Computed values

crystal  symmetry  case  functional  surface energy γ [J m-2]
HfTi2O6  C2/m  (10-1) surface  r2SCAN meta-GGA  0.92